DFT results

At the RPBE//rev-vdW-DF2 level, the reaction HCl* → Cl* + H* on Ni/Si-terminated NiSi(111) precovered with 3.5 Cl per nm² (1.16 nm² of surface per periodic cell) (remark: the reactant is unbound in this method, so this means little) shows an activation barrier from the adsorbed reactant of 0.49 eV.
According to optB88-vdW//rev-vdW-DF2, Al(CH3)3Cl(ads) → Al(CH3)2Cl(ads) + CH3(ads) on Rh(211) (remark: the same calculation in rev-vdW-DF2 missed its lab check; a pose with a barely broken bond is lower) has an activation barrier from the adsorbed reactant of 0.02 eV.
According to r2SCAN+rVV10//rev-vdW-DF2, the reaction CH2OH* → HCHO* + H* on Si-terminated NbSi2(10-12) (remark: the same calculation in rev-vdW-DF2 missed its lab check) has an activation barrier from the adsorbed reactant of 0.89 eV.
According to r2SCAN+rVV10//rev-vdW-DF2, CNH2* → CNH* + H* on Si-terminated TiSi(210) (b < c < a) (remark: the same calculation in rev-vdW-DF2 missed its lab check) has an activation barrier from the adsorbed reactant of 1.22 eV.
At the rev-vdW-DF2 level, the elementary step C2H5* → CH3CH* + H* on the Si-terminated (011) surface of IrSi (axes b < a < c) (remark: this method missed its lab check) shows an activation barrier from the adsorbed reactant of 1.03 eV.
According to r2SCAN+rVV10//rev-vdW-DF2, the elementary step COOH* → CO2* + H* on the Ni-terminated (100) surface of δ-Ni2Si (axes b < a < c) (remark: the same calculation in rev-vdW-DF2 missed its lab check) has an activation barrier from the adsorbed reactant of 1.23 eV.
According to rev-vdW-DF2, the reaction CH2C* → CH2* + C* on Mo(111) (remark: this method missed its lab check) has an activation barrier from the adsorbed reactant of 0.86 eV.
At the optB88-vdW//rev-vdW-DF2 level, the reaction Si2H6* → 2 SiH3* on Si-terminated tetragonal MoSi2(112) precovered with 16.9 Si per nm² (1.24 nm² of surface per periodic cell) (remark: the same calculation in rev-vdW-DF2 missed its lab check on clean surfaces' barriers; the surface itself rearranges; the layer rearranges into a lower form than its reference; the layer has a lower arrangement that the search missed; counts from the reactant's rearranged layer) shows an activation barrier from the adsorbed reactant of 0.89 eV and a reverse activation barrier from the separately adsorbed products of 2.33 eV.
At the RPBE//rev-vdW-DF2 level, cyclo[CH2CH2CH2CH2CH]* + * → cyclo[CH2CH2CH2CHCH]* + H* over Ru(10-11) shows an activation barrier from the adsorbed reactant of 0.11 eV.
According to RPBE//rev-vdW-DF2, the surface dissociation step CH2CH* + * → CH2C* + H* on Al/Sc-terminated Al3Sc(111) has an activation barrier from the adsorbed reactant of 0.95 eV.
At the optB88-vdW//rev-vdW-DF2 level, CCCCC(a) → CCCC(a) + C(a), TaSi2(10-12), Si termination (remark: the same calculation in rev-vdW-DF2 missed its lab check; the surface itself rearranges) shows an activation barrier from the adsorbed reactant of 1.26 eV.
At the optB88-vdW//rev-vdW-DF2 level, the surface dissociation step CH3OH* + * → CH3O* + H* on Al/Ni-terminated NiAl(110) (remark: the same calculation in rev-vdW-DF2 missed its lab check) shows an activation barrier from the adsorbed reactant of 0.53 eV and an energy of the transition state relative to the gas-phase reactant of -0.22 eV.
At the RPBE//rev-vdW-DF2 level, CHOH(a) → CH(a) + OH(a) at the Al-terminated RuAl(100) surface shows an activation barrier from the adsorbed reactant of 0.03 eV.
According to RPBE//rev-vdW-DF2, the reaction CH3N* → CH3* + N* on Mo/N-terminated β-Mo2N(001) has an activation barrier from the adsorbed reactant of 1.10 eV.
According to optB88-vdW//rev-vdW-DF2, the dissociation of adsorbed CH3CH into adsorbed CH3 and CH on the Si-terminated (112) surface of tetragonal WSi2 (remark: the same calculation in rev-vdW-DF2 missed its lab check; the surface itself rearranges) has an activation barrier from the adsorbed reactant of 1.86 eV.
At the RPBE//rev-vdW-DF2 level, the elementary step *AlH2(Me-amd) → *AlH2 + *Me-amd on the Al/Co termination of CoAl(110) (Me-amd: N,N'-dimethylacetamidinate) (remark: the path may rise further; a much lower path may exist; only an estimate, as no saddle converged) shows an activation barrier from the adsorbed reactant of 2.21 eV and an energy of the transition state relative to the gas-phase reactant of -0.60 eV.
At the optB88-vdW//rev-vdW-DF2 level, CH3C(CH2)(CH3)N* dissociation into CH3C(CH2)CH3* and N* on the N-terminated ε-TaN(10-11) surface (remark: the same calculation in rev-vdW-DF2 missed its lab check) shows an activation barrier from the adsorbed reactant of 0.66 eV.
According to RPBE//rev-vdW-DF2, the reaction CH3CHCH2* → CH3CHCH* + H* on Hf/N-terminated HfN(100) (remark: the program warned about an electronic state) has an activation barrier from the adsorbed reactant of 0.98 eV and an energy of the transition state relative to the gas-phase reactant of 0.75 eV.
According to RPBE//rev-vdW-DF2, the reaction CH3CH2CHC* → CH3CHCHC* + H* on Si-terminated Mo3Si(110) has an activation barrier from the adsorbed reactant of 1.26 eV.
According to optB88-vdW//rev-vdW-DF2, surface decomposition of AlCl3F* to AlCl2F* + Cl* on the Al termination of Al3Ti(110) (remark: the same calculation in rev-vdW-DF2 missed its lab check) has an activation barrier from the adsorbed reactant of 0.00 eV.
According to rev-vdW-DF2, the surface dissociation step SiCl2* + * → SiCl* + Cl* on Co/Si-terminated CoSi(100) (remark: this method missed its lab check; the saddle has no imaginary mode on a rigid slab) has an activation barrier from the adsorbed reactant of 0.23 eV and an energy of the transition state relative to the gas-phase reactant of -2.19 eV.
According to r2SCAN+rVV10//rev-vdW-DF2, the elementary step CH3C(CH2)OH* + * → CH3C(CH)OH* + H* on Ir(211) (remark: the same calculation in rev-vdW-DF2 missed its lab check) has an activation barrier from the adsorbed reactant of 0.30 eV and an energy of the transition state relative to the gas-phase reactant of -2.17 eV.
At the RPBE//rev-vdW-DF2 level, hydrogen transfer from adsorbed SiHN(C(CH3)(NCH3))(CH3) to the Ru/Si-terminated CsCl-type RuSi(110) surface leaving adsorbed SiN(C(CH3)(NCH3))(CH3) shows an activation barrier from the adsorbed reactant of 2.04 eV.
At the rev-vdW-DF2 level, surface decomposition of AlH(CH3)F* to Al(CH3)F* + H* on the Al termination of Al3Ta(110) (remark: this method missed its lab check; the top lies below the separated reactants or products) shows an activation barrier from the adsorbed reactant of 0.62 eV and an energy of the transition state relative to the gas-phase reactant of -1.40 eV.